Calculations on Pb2Si5Ge3O18 in Pm, no. 6 with DFT-PBEsol (remark: doubtful: the cell and its end members may not have kept one structure) yield an energy of mixing ΔE_mix (reference states: PbSi4O9 and PbGe4O9, both in space group P-6c2) of 14.63 meV atom⁻¹.